DFT-r2SCAN gives titanium tantalum niobium carbide (TiTaNb2C3) (space group R3m) a mean density of states in a window of roughly ±0.2 eV centred on EF of 0.467 states/eV per atom. DFT-HSE06 predicts that a (10-10) surface slab of yttrium niobium boride (YNb2B6) (approximately 14 Å in thickness, {11-20}-oriented in the parent hexagonal frame, chromium in place of the outermost niobium) has a mean density of states in a window of roughly ±0.2 eV centred on EF of 0.223 states/eV per atom, a spin polarisation near the Fermi level of -17.79 % and a maximum atom-resolved spin moment of 3.039 μ_B. DFT-PBEsol predicts that La2Y3 (space group R-3m) has a mean density of states in a window of roughly ±0.2 eV centred on EF of 1.317 states/eV per atom, a G_Hill of 24.32 GPa, an E_Hill of 59.78 GPa, a C11 of 75.74 GPa, a C12 of 19.19 GPa and a C13 of 15.99 GPa. DFT-PBEsol predicts that the (001) surface of intermetallic TiTaMo2 (space group Cmcm) (t_film = 6.7 Å) has a mean density of states in a window of roughly ±0.2 eV centred on EF of 1.043 states/eV per atom. r2SCAN-L gives In4SbSe3 (space group I4/mmm) a mean density of states in a window of roughly ±0.2 eV centred on EF of 0.372 states/eV per atom. DFT-PBEsol gives a (100) film of TaNb8 (about 10 Å thick, with Cr for the outermost Nb) (remark: doubtful) a mean density of states in a window of roughly ±0.2 eV centred on EF of 1.204 states/eV per atom. SOGGA gives the (110) surface of intermetallic TiMnAl2 (space group P4/mmm) (t_film = 3.9 Å) a mean density of states in a window of roughly ±0.2 eV centred on EF of 1.206 states/eV per atom, a spin polarisation near the Fermi level of -45.27 % and a maximum atom-resolved spin moment of 3.452 μ_B. DFT-HSE06 gives the (001) surface of intermetallic HfCoAl2 (space group Cmcm) (t_film = 9.9 Å) a mean density of states in a window of roughly ±0.2 eV centred on EF of 0.220 states/eV per atom. DFT-r2SCAN gives the (11-20) surface of intermetallic Ru2CoNi3 (space group P3m1) (t_film = 6.5 Å) a mean density of states in a window of roughly ±0.2 eV centred on EF of 1.033 states/eV per atom, a spin polarisation near the Fermi level of -39.80 % and a maximum atom-resolved spin moment of 2.085 μ_B. HSE12s+SOC predicts that intermetallic NbW2Mo3 (space group Cmmm) has a mean density of states in a window of roughly ±0.2 eV centred on EF of 0.373 states/eV per atom. DFT-PBEsol gives the (001) surface of lanthanum nickel germanide (LaNiGe2) (space group Pnma) (t_film = 10.5 Å) a mean density of states in a window of roughly ±0.2 eV centred on EF of 0.621 states/eV per atom. DFT-PBEsol gives intermetallic Ba4CaZn (space group P4/mmm) a mean density of states in a window of roughly ±0.2 eV centred on EF of 1.501 states/eV per atom. DFT-PBEsol predicts that the (100) surface of barium silver silicide (BaAgSi) (space group Immm) (t_film = 8.9 Å) (remark: doubtful) has a mean density of states in a window of roughly ±0.2 eV centred on EF of 0.698 states/eV per atom. DFT-HSE06 gives InAl5 (space group P4/mmm) a mean density of states in a window of roughly ±0.2 eV centred on EF of 0.369 states/eV per atom. BEEF-vdW predicts that the (11-20) surface of intermetallic Rh3Cu (space group R-3m) (t_film = 13.3 Å) has a mean density of states in a window of roughly ±0.2 eV centred on EF of 1.405 states/eV per atom. When MnPd2In (Fm-3m) is measured, the ordered moment is 4.3 μB (cubic, for Mn, 4.2 K). DFT-HSE06 predicts that L21 MnPd2In has a mean density of states in a window of roughly ±0.2 eV centred on EF of 0.326 states/eV per atom, a spin polarisation near the Fermi level of -12.81 % and a maximum atom-resolved spin moment of 4.511 μ_B.